Calculations on Hg₃Mg₂Se₄Te (space group Imm2, No. 44) with DFT-r2SCAN yield a cell volume per atom of 30 Å^3/atom.
Calculations on Pb₂SeTe (space group P4/mmm, No. 123) with DFT-PBEsol yield a cell volume per atom of 31 Å^3/atom.
With r2SCAN+D3(BJ), we obtain for SSe₇TaW₃ (space group P3m1, No. 156) a cell volume per atom of 21 Å^3/atom.
With DFT-r2SCAN, we obtain for AlLa₄O₁₂Y₃ (space group P1̄, No. 2) (under biaxial strain of -1.2% in the (100) plane) a cell volume per atom of 14 Å^3/atom.